First-principles data

Task: estimate the MACE-MPA-0 (machine-learned potential) result for trigonal Al2InGa3As6 (No. 157) (remark: without LO-TO splitting).
Answer: highest optical phonon frequency at Γ 338 cm-1